Calculated properties

OFR2 predicts that orthorhombic scandium indium sulfide ScIn2S4 (Imma, #74) has a density of states within about 0.4 eV of the Fermi level of 0.410 states/eV per atom. DFT-HSE06 gives a neutral Mo-on-Se antisite defect (MoSe) (site 2 of 7) in triclinic Mo3TiSe7Te (P1, #1) (24-atom cell) (remark: doubtful: the average over energy may be far from the value at the Fermi level itself, and can even change the other way) a density of states within about 0.4 eV of the Fermi level of 0.151 states/eV per atom. r2SCAN+SOC predicts that W substituting for Cu in Cu3Sn (P63/mmc) (1 in 18) has a density of states within about 0.4 eV of the Fermi level of 0.337 states/eV per atom. DFT-HSE06 gives a Cl dopant on an O site (ClO) in infinite-layer CuCaO2 (1 in 16) a density of states within about 0.4 eV of the Fermi level of 0.126 states/eV per atom. DFT-PBEsol predicts that a neutral Cu-on-La antisite in LaCu4AsP2 (P4/nmm) (32-atom cell) has a density of states within about 0.4 eV of the Fermi level of 0.249 states/eV per atom. TM predicts that a neutral Mg-site vacancy (VMg) in orthorhombic magnesium rhodium silicide MgRh2Si (Cmcm, #63) (24-atom cell) has a density of states within about 0.4 eV of the Fermi level of 0.569 states/eV per atom. optB86b-vdW gives a F dopant on an O site (FO) (3-fold site) in rhombohedral magnesium rhodium bismuth oxide MgRh2BiO6 (R3, #146) (1 in 24) a density of states within about 0.4 eV of the Fermi level of 0.304 states/eV per atom. DFT-PBEsol predicts that a neutral Hf-site vacancy (VHf) in tetragonal Hf-Fe-Zn compound Hf2Fe2Zn (P4/mbm, #127) (30-atom cell) has a density of states within about 0.4 eV of the Fermi level of 0.970 states/eV per atom, a spin polarisation near the Fermi level of -11.91 % and a largest spin moment on one atom of 2.749 μB. DFT-HSE06 predicts that tetragonal Y-Ru-Ga compound YRuGa5 (P4/mmm, #123) has a density of states within about 0.4 eV of the Fermi level of 0.283 states/eV per atom. DFT-PBEsol gives a neutral O-site vacancy (VO) in cubic strontium titanium gallium oxide Sr2TiGaO6 (Fm-3m, #225) (30-atom cell) (remark: doubtful: the average over energy may be far from the value at the Fermi level itself, and can even change the other way) a density of states within about 0.4 eV of the Fermi level of 0.408 states/eV per atom. DFT (LDA) predicts that a neutral Ga-site vacancy (VGa) in tetragonal titanium gallium silicide Ti5GaSi2 (I4/mcm, #140) (32-atom cell) has a density of states within about 0.4 eV of the Fermi level of 1.193 states/eV per atom. DFT-r2SCAN gives tetragonal Y-Pt-Cu-Ga compound YPtCuGa2 (P4/nmm, #129) a density of states within about 0.4 eV of the Fermi level of 0.486 states/eV per atom. DFT-PBEsol predicts that a Mn dopant on a Sc site (MnSc) (14-fold site) in orthorhombic Mg-Sc compound Mg5Sc3 (Cmmm, #65) (1 in 12) has a density of states within about 0.4 eV of the Fermi level of 0.874 states/eV per atom, a spin polarisation near the Fermi level of -2.22 % and a largest spin moment on one atom of 3.832 μB. r2SCAN+rVV10 gives rhombohedral zirconium titanium chromium nitride Zr2Ti2CrN5 (R3m, #160) a density of states within about 0.4 eV of the Fermi level of 0.331 states/eV per atom, a spin polarisation near the Fermi level of -7.28 % and a largest spin moment on one atom of 2.414 μB. DFT-PBEsol predicts that a Mn dopant on a Ni site (MnNi) in hexagonal niobium nickel sulfide Nb3NiS6 (P6322, #182) (1 in 4) has a density of states within about 0.4 eV of the Fermi level of 0.517 states/eV per atom, a spin polarisation near the Fermi level of 4.13 %, a net spin moment of the cell of 3.698 μB and a largest spin moment on one atom of 0.692 μB. DFT-HSE06 predicts that a neutral Au-site vacancy (VAu) (7-fold site) in rhombohedral Mg-Au-Bi compound Mg4Au3Bi (R-3m, #166) (32-atom cell) has a density of states within about 0.4 eV of the Fermi level of 0.239 states/eV per atom. DFT-PBEsol gives a Tl dopant on an In site (TlIn) in tetragonal Rh-In compound Rh3In (I4/mmm, #139) (1 in 8) a density of states within about 0.4 eV of the Fermi level of 1.046 states/eV per atom. rMS-RPBEl gives a neutral C interstitial in CaScSe2 (P4/nmm) (32-atom cell) a density of states within about 0.4 eV of the Fermi level of 0.299 states/eV per atom. DFT (LDA) predicts that a neutral Y-site vacancy (VY) (site 2 of 2) in tetragonal La-Y-Al compound LaY4Al5 (P4/mmm, #123) (40-atom cell) has a density of states within about 0.4 eV of the Fermi level of 0.592 states/eV per atom. DFT-r2SCAN predicts that a Cl dopant on a S site (ClS) (site 2 of 4) in hexagonal tantalum niobium tungsten sulfide TaNbW2S8 (P-6m2, #187) (1 in 24) has a density of states within about 0.4 eV of the Fermi level of 0.415 states/eV per atom. DFT (LDA) gives a neutral Cu-on-Ge antisite in CuGe (P63/mmc) (32-atom cell) a density of states within about 0.4 eV of the Fermi level of 0.329 states/eV per atom. r2SCAN+rVV10 predicts that a Mo dopant on a Nb site (MoNb) in tetragonal Nb-Mn-Pd compound NbMnPd2 (P4/mmm, #123) (1 in 8) (remark: doubtful) has a density of states within about 0.4 eV of the Fermi level of 0.450 states/eV per atom, a spin polarisation near the Fermi level of -76.40 %, a net spin moment of the cell of 13.88 μB and a largest spin moment on one atom of 3.534 μB. DFT-HSE06 gives a neutral Ag vacancy (site 3 of 4) in Ag7Al (P-1) (24-atom cell) a density of states within about 0.4 eV of the Fermi level of 0.244 states/eV per atom. DFT-r2SCAN predicts that orthorhombic La12AlLu2YO4 (Pmm2, #25) has a density of states within about 0.4 eV of the Fermi level of 0.900 states/eV per atom and an energy of mixing from YLuLa6O2 and LuAlLa6O2 in the Pmma structure of 10.06 meV/atom. r2SCAN+rVV10 gives hexagonal manganese mercury selenide MnHgSe2 (P63/mmc, #194) a density of states within about 0.4 eV of the Fermi level of 0.239 states/eV per atom, a spin polarisation near the Fermi level of 57.00 % and a largest spin moment on one atom of 3.366 μB. DFT-PBEsol gives Ta3Nb3Pt2 (R32) a density of states within about 0.4 eV of the Fermi level of 1.015 states/eV per atom. OFR2 predicts that hexagonal Sb2Te has a density of states within about 0.4 eV of the Fermi level of 0.164 states/eV per atom. SOGGA gives monoclinic Pt-Cu-Ag-Bi compound Pt2CuAgBi4 (P2/m, #10) a density of states within about 0.4 eV of the Fermi level of 0.395 states/eV per atom and an energy of mixing from PtAgBi2 and PtCuBi2 in the P-3m1 structure of 13.75 meV/atom. HSE12s predicts that Pt3TeS2Se3 (P3m1) (remark: doubtful) has a density of states within about 0.4 eV of the Fermi level of 0.119 states/eV per atom. DFT-HSE06 predicts that an Au dopant on an Ag site (AuAg) in hexagonal Lu-Ag-Sn compound LuAgSn (P-62m, #189) (16.7% Au) has a density of states within about 0.4 eV of the Fermi level of 0.124 states/eV per atom. r2SCAN+D3(BJ) gives a neutral S-on-Se antisite defect (SSe) (site 1 of 4) in monoclinic WNbS2Se2 (Cm, #8) (24-atom cell) a density of states within about 0.4 eV of the Fermi level of 0.400 states/eV per atom. DFT-PBEsol predicts that a neutral Ge-site vacancy (VGe) (site 4 of 10) in monoclinic Ge10SiC (Cm, #8) (36-atom cell) has a density of states within about 0.4 eV of the Fermi level of 0.230 states/eV per atom.